GLLB-SC gives Ge1 O8 Sn3 [#10] a me* of 0.25 m_0. PBEsol predicts that K3TeO3F3 [R3] (-3% biaxial strain in the (0001) plane) has a me* of 0.77 m_0.